Computed values

[transition-state theory on HSE06-D3(BJ)//r²SCAN+rVV10] (2×1) dimer reconstruction of silicon (100) bearing one chemisorbed hydrogen atom on each dimer atom, reaction Si-H* + In(acac)3 → Si-In(acac)2* + Hacac (ligand exchange on a hydrogen-ended surface), cell area 1.18 nm² (remark: not checked against measurements; crowded by its periodic images): log10 of the rate constant of crossing the barrier in s⁻¹ (from the adsorbed state, 100 °C) = -9.8, log10 of the rate constant of crossing the barrier in s⁻¹ (from the adsorbed state, 200 °C) = -5.0, log10 of the rate constant of crossing the barrier in s⁻¹ (from the adsorbed state, 300 °C) = -1.8, log10 of the rate constant of crossing the barrier in s⁻¹ (from the adsorbed state, 400 °C) = 0.4
[transition-state theory on HSE06-D3(BJ)//r²SCAN+rVV10] otherwise H-saturated Ge(110), reaction SiCl3* + H* → SiCl2* + HCl(g) (elimination from an adsorbed fragment; the group's Cl leaves with the other site's H) at two bonded surface atoms (Ge-SiCl3 and Ge-H), 1.36 nm² supercell (remark: not checked against measurements; a state with two lone dangling bonds may have a lower, spin-polarized form): log10 of the rate constant of crossing the barrier in s⁻¹ (300 °C) = -8.7, log10 of the rate constant of crossing the barrier in s⁻¹ (400 °C) = -5.4, log10 of the rate constant of crossing the barrier in s⁻¹ (500 °C) = -3.0
[transition-state theory on RPBE//r²SCAN+rVV10] H-covered Si(110), reaction H* + H* → H2(g) (recombinative desorption) at two top atoms that face each other across a trough (Ge-H and Ge-H), 1.25 nm² supercell (remark: r2SCAN+rVV10 missed its lab check on barriers): log10 of the rate constant of crossing the barrier in s⁻¹ (400 °C) = 2.1, log10 of the rate constant of crossing the barrier in s⁻¹ (600 °C) = 5.0, log10 of the rate constant of crossing the barrier in s⁻¹ (800 °C) = 6.8, log10 of the rate constant of crossing the barrier in s⁻¹ (1000 °C) = 8.1
[transition-state theory on RPBE//r²SCAN+rVV10] β-phase Si3N4 (0001) surface functionalized with NH2 at 6.0 groups/nm² and NH at 6.0 groups/nm², etch step (*N)2SiF2 + HCl(g) + NH3(g) → (*N)SiClF2 + *NH + NH3(g) (HCl breaking the Si-N back bond, with NH3 as the proton's relay; once the site has reacted with 1 HF; the site also has a dative bond to *NH2), cell area 1.50 nm² (remark: r2SCAN+rVV10 missed its lab check on barriers; a higher saddle may lie on the way; other bonds change too; the saddle covers only a later part of the step): log10 of the rate constant of crossing the barrier in s⁻¹ (from the adsorbed state, 25 °C) = -45.7, log10 of the rate constant of crossing the barrier in s⁻¹ (from the adsorbed state, 250 °C) = -21.3, log10 of the rate constant of crossing the barrier in s⁻¹ (from the adsorbed state, 600 °C) = -8.4
[transition-state theory on r²SCAN+rVV10] α-cristobalite SiO2(101) at a single-silanol coverage of 4.9 groups/nm², etch step (*CH2)SiF3 + HF(g) + H2O(g) → *CH3 + H2O(g) + SiF4(g) (HF breaking the last Si-C back bond, with H2O as the proton's relay), cell area 1.63 nm² (remark: this method missed its lab check on barriers): log10 of the rate constant of crossing the barrier in s⁻¹ (from the adsorbed state, 25 °C) = -15.2, log10 of the rate constant of crossing the barrier in s⁻¹ (from the adsorbed state, 250 °C) = -3.3, log10 of the rate constant of crossing the barrier in s⁻¹ (from the adsorbed state, 600 °C) = 3.0
[transition-state theory on r²SCAN+rVV10] otherwise clean GaP(110), reaction Cl* + H* → HCl(g) (recombinative desorption) at two top atoms that face each other across a trough (Ga-Cl and P-H), 1.25 nm² cell (remark: this method missed its lab check on barriers; the products lie above the transition state; the saddle may be that of another motion): log10 of the rate constant of crossing the barrier in s⁻¹ (400 °C) = 6.1, log10 of the rate constant of crossing the barrier in s⁻¹ (550 °C) = 7.5, log10 of the rate constant of crossing the barrier in s⁻¹ (700 °C) = 8.5
[transition-state theory on rev-vdW-DF2//r²SCAN+rVV10] hydroxylated β-Ga2O3(010), with 5.8 terminal OH and 5.8 bridging OH per nm², reaction O-ZnMe* + H2O → O-Zn(OH)* + CH4 (co-reactant's ligand exchange; following O-H* + ZnMe2 → O-ZnMe* + CH4; the grafted Zn is bonded to one O and two OH of the surface), 1.37 nm² cell (remark: r2SCAN+rVV10 missed its lab check on barriers): log10 of the rate constant of crossing the barrier in s⁻¹ (from the adsorbed state, 300 °C) = 3.6, log10 of the rate constant of crossing the barrier in s⁻¹ (from the adsorbed state, 400 °C) = 4.9
[transition-state theory on RPBE//r²SCAN+rVV10] otherwise clean Ge(111)-2×2 with adatoms, reaction I* + H* → HI(g) (recombinative desorption) at an adatom and the nearest rest atom (Ge-I and Sn-H), 1.66 nm² cell (remark: r2SCAN+rVV10 missed its lab check on barriers; the products lie above the transition state; the saddle may be that of another motion): log10 of the rate constant of crossing the barrier in s⁻¹ (300 °C) = 6.2, log10 of the rate constant of crossing the barrier in s⁻¹ (400 °C) = 7.2, log10 of the rate constant of crossing the barrier in s⁻¹ (500 °C) = 8.0